Crystal, Symmetry, System, Functional, Average nearest-neighbor distance [angstrom], Film thickness (nucleus to nucleus) [angstrom], Separation of the closest pair of atoms [angstrom]
Ba2Bi2O2Se3, No. 12, "(010) slab, t_film = 4.2 Å", DFT-PBEsol, 2.370, 2.510, 2.104
PdNi3, No. 59, "(100) slab, t_film = 4.1 Å", DFT-PBEsol, 2.437, 2.312, 2.396
B2CS, No. 160, "(11-20) slab, t_film = 8.7 Å", DFT-PBEsol, 1.641, 7.745, 1.460
Ta3Mo3N4, No. 99, "(110) slab, t_film = 6.4 Å", DFT-PBEsol, 2.072, 4.697, 2.024